Simulation summary

crystal & system & theory & remark & result \\
\hline
low-density a-InGaZnO$_{4}$ model with ρ = 4.75 g·cm⁻³ & O vacancy holding one H (charge 0; as H on metal; the missing O was bonded to 2 In and 1 Ga; nearest metals Ga at 1.6 Å, In at 2.3 Å, In at 3.2 Å, Ga at 3.3 Å and In at 3.6 Å) & r²SCAN & not checked against measurements; a learned potential made the glass; this form is never the stable one in HSE06 & standard deviation of the whole ESR pattern from In, Ga and H hyperfine splittings 802.8 mT; standard deviation of the whole ESR pattern from In, Ga and H hyperfine splittings (without the nucleus that adds most) 35.1 mT; participation ratio of the spin (as a share of a cell of about 170 atoms) 0.025 \\
Hf(MeCp)2Me(OMe) adsorbed on amorphous SiO2 with 4.1 Si-CH3 per nm² & molecularly adsorbed at 0.69 per nm² & HSE06-D3//r2SCAN+rVV10 & not checked against measurements; one small patch, and a learned potential made the glass & adsorption energy (negative if bound) -0.87 eV \\
clean Si(111)-2×2 with adatoms & band of the symmetric P-H stretch of PH2 bonded to Si (one mode per cell) at the reacting site after the step PH3(g) → PH2* + H* (at an adatom and the nearest rest atom (bare Si and bare Si)), 1.5 nm² cell & r2SCAN+rVV10 & not checked against measurements; this method's intensities are noisy on Si and Ge, and weak ones by twofold or more; the product may have lower forms & infrared intensity (per cell, field normal to the surface) 2.8 km/mol \\
MoOCl$_{4}$* dissociation to MoOCl$_{3}$* + Cl* on Cl/Mo(110) with an initial coverage of 5.3 Cl atoms/nm² & simulation cell of 1.12 nm² in the surface plane & harmonic transition-state theory on optB88-vdW//rev-vdW-DF2 & the same calculation in rev-vdW-DF2 missed its lab check on clean surfaces' barriers; the layer rearranges into a higher form than its reference, and a lower one may exist & log10 of the reaction probability per collision from the gas (300 °C, if the layer doesn't block it) 0.0 \\
chlorinated monoclinic HfO2(-111), with 2.3 terminal Cl and 6.9 bridging Cl per nm² & one impact of a neutral 25 eV Ar atom, normal incidence, impact parameters 0.48 Å to Cl (1.1 Å above the surface) and 1.72 Å to Hf (0.6 Å below), slab at 0 K, depth measured from the topmost host atom, positive inward & r2SCAN molecular dynamics & one trajectory, not a mean & kinetic energy of the projectile (at 1.2 fs) 25.03 eV; kinetic energy of the projectile (at 7.1 fs) 24.96 eV; kinetic energy of the projectile (at 13 fs) 23.94 eV; kinetic energy of the projectile (at 19.3 fs) 17.74 eV; kinetic energy of the projectile (at 23.9 fs) 9.22 eV; kinetic energy of the projectile (at 29.7 fs) 3.05 eV \\
clean Ru(0001) surface & reaction HfCp(NMe2)3 → C11H22HfN3* + H* (by C-H scission; HfCp(NMe2)3 = (cyclopentadienyl)tris(dimethylamido)hafnium) at a full inhibitor layer of ethanethiol (bound by EtSH → C2H5S* + ½ H2; 6.3 per nm²), less one molecule per cell,, at a gas pressure of 10 Pa, in a 1.57 nm² simulation cell & transition-state theory on optB88-vdW//r2SCAN+rVV10 & not checked against measurements; an unconfirmed saddle; other bonds change too; the inhibitors move aside, over an unknown barrier; with estimated vibrations & log10 of the reverse rate constant in s⁻¹ (250 °C) 7.5 \\
scission of surface-bound Co(CH$_{2}$CHCH$_{2}$)(CO) into surface-bound Co(CO) and CH$_{2}$CHCH$_{2}$ on Co(0001) & - & rev-vdW-DF2 & this method missed its lab check; DFT didn't follow the whole path & activation barrier from the adsorbed reactant 0.52 eV \\